DFT results

According to one-shot HSE06 on r2SCAN+rVV10 orbitals and geometries, a free-standing (001) film of 6 cation layers cut from monoclinic (P21/c) HfO2 (at +1.5% biaxial strain, bare) (remark: not checked against measurements; the k-mesh can miss a band edge) has a mean electron affinity χ of the two faces, referenced to the bulk conduction band minimum of 2.67 eV.
At the HSE06 on r2SCAN+rVV10 geometries level, a freestanding (100)-oriented monoclinic Hf0.5Zr0.5O2 (P21/c) thin film with a thickness of 6 cation layers (2×1 slab model, Hf and Zr on alternating atomic planes, nothing adsorbed) (remark: not checked against measurements; the k-mesh can miss a band edge) shows a mean electron affinity χ of the two faces, referenced to the bulk conduction band minimum of 3.22 eV.
According to r2SCAN+rVV10, a free-standing ZrO2 slab (parent phase: non-polar orthorhombic Pbcn, orientation: (111), cation layers: 5) (orientation given for a 5.0 × 5.6 × 5.2 Å bulk cell, top and bottom each with 2 × (O exchanged for 2 F) per 48 Å²) (remark: not checked against measurements; the Pbcn crystal isn't quite a minimum; the k-mesh can miss a band edge) has a mean electron affinity χ of the two faces, referenced to the bulk conduction band minimum of 3.90 eV.